| Compound | System | Functional | Remark | ETS relative to the gas-phase reactant [eV] |
|---|---|---|---|---|
| the reaction HCOOH* → COOH* + H* on Rh(111) precovered with 2.5 Me-amd per nm² | 1.57 nm² cell, Me-amd: N,N'-dimethylacetamidinate | optB88-vdW//rev-vdW-DF2 | the same calculation in rev-vdW-DF2 missed its lab check on clean surfaces' barriers; the barrier may be too high, as the path starts above the reactants' lowest state; any barrier to entering the layer is left out | -0.52 |
| MoOCl₄* dissociation to MoCl₄* + O* on NH/Mo(321) with 10.8 NH species/nm² | slab area 1.11 × 10⁻¹⁴ cm² per cell | rev-vdW-DF2 | this method missed its lab check on clean surfaces' barriers; the layer rearranges into a higher form than its reference, and a lower one may exist; only an estimate, as no saddle converged | -3.23 |
| reaction Ru(dmbd)(CO)3* → Ru(CH3C(CH2)C(CH2)CH2)(CO)3* + H* on Ru(10-15) precovered with 1.2 dmbd per nm² | 1.69 nm² cell, dmbd: 2,3-dimethylbutadiene | RPBE//rev-vdW-DF2 | - | 0.24 |
| reaction TiCpCl3* → TiCl3* + (Cp)* on Si-terminated C54-TiSi2(111) precovered with 3.7 N(CH3)2 per nm² | slab area 1.36 × 10⁻¹⁴ cm² per cell | RPBE//rev-vdW-DF2 | the surface itself rearranges; the layer rearranges into a higher form than its reference, and a lower one may exist; a lower path may have been missed; only an estimate, as no saddle converged | 4.29 |
| reaction Ir(EtCp)(chd)* → Ir(cyclo[C(CHCH3)CHCHCHCH])(chd)* + H* on Ir(211) precovered with 1.6 (EtCp) per nm² | 1.82 nm² cell, chd: 1,3-cyclohexadiene | optB88-vdW//rev-vdW-DF2 | the same calculation in rev-vdW-DF2 missed its lab check on clean surfaces' barriers | -1.97 |